Calculated properties

## a 3-layer stack of MoS2 in AbA BcB AbA stacking, sites lettered from the bottom, anions in capitals, doped by two symmetric gates, carriers at 300 K, atoms held fixed
rev-vdW-DF2 results
remark: not checked against measurements
share of the carriers on layer 1 from the bottom with 0.3×10¹³ holes per cm²: 0.20
share of the carriers on layer 2 from the bottom with 0.3×10¹³ holes per cm²: 0.61
share of the carriers on layer 3 from the bottom with 0.3×10¹³ holes per cm²: 0.20
share of the carriers on layer 1 from the bottom with 0.3×10¹³ electrons per cm²: 0.31
share of the carriers on layer 2 from the bottom with 0.3×10¹³ electrons per cm²: 0.38
share of the carriers on layer 3 from the bottom with 0.3×10¹³ electrons per cm²: 0.31

## 3-layer stack of BN in Ab Bc Ca stacking, stacking read from the bottom up, capitals denote anions, electrostatically doped in a symmetric double-gate geometry, carrier temperature 300 K, ions clamped
rev-vdW-DF2 with spin-orbit coupling results
remark: not checked against measurements
share of the carriers on layer 1 from the bottom with 0.3×10¹³ holes per cm²: 0.90
share of the carriers on layer 2 from the bottom with 0.3×10¹³ holes per cm²: 0.09
share of the carriers on layer 3 from the bottom with 0.3×10¹³ holes per cm²: 0.01